Calculated properties

TiRuIrAl in P4mm, -1.5% uniaxial strain along [001] | GGA-PBEsol (remark: without LO-TO splitting) | highest zone-center phonon: 427 cm-1
PbGe$_{3}$ in P3m1, with the lattice vectors of SnGe$_{3}$ | SCAN | density of states within about 0.2 eV of the Fermi level: 0.164 states/eV per atom | mean Fermi velocity: 4.362 10⁵ m/s
cotunnite-type SrH$_{2}$ | optB88-vdW | hole mass (harmonic mean over directions): 3.495 m_e
Ga$_{3}$V$_{3}$N$_{8}$ in P-6, +1.6% strain along [11-20], no Poisson relaxation | GGA-PBEsol (remark: doubtful: the gap is so narrow that the bands may be crossed or inverted) | calculated band gap: 0.03 eV